DFT results

With PBEsol, we obtain for Be2LiNaSb2 (space group P-3m1) a static dielectric constant κ of 16.0.

Calculations on Mg4TeSe3 (space group Pm-3m) with r2SCAN yield a volume of 22.0 A^3/atom.